Crystal  Symmetry  System  Functional  Remark  Result
densified vitreous SiO₂  -  one NH3 molecule, most stable location in one simulation box, center-to-nearest-atom distance in undisturbed glass: 2.89 Å, shortest contact: H···O 2.24 Å  r2SCAN+rVV10  not checked against measurements; the glass is a bond-switching model  E(host + dissolved gas) − E(host) − E(free gas) -0.61 eV; ZPE correction to the solution energy 0.08 eV
dimolybdenum carbide (Mo₂C)  Pbcn  Cuᵢ center  optB86b-vdW on r2SCAN geometries  not checked against measurements  Cu defect formation energy (reference: elemental bulk Cu) 3.77 eV
an extra Sr atom in fluorosilicate glass (SiOF) with 7% F  -  charge 0, mean over cells' lowest sites  PBEsol on r2SCAN geometries  not checked against measurements; the glass is a bond-switching model  solution energy with respect to elemental bulk Sr -0.60 eV; solution energy (atomic Sr reference) -2.41 eV
cobalt (Co)  Fm3̄m  F at a vacancy trap site, FM, F coordinated by 9 Co, including the vacancy formation energy, relative to F₂ gas  PBEsol on rescaled RPBE geometries  not checked against measurements  dissolution energy neglecting zero-point vibrations 0.85 eV; E_sol incl. RPBE ZPE 0.85 eV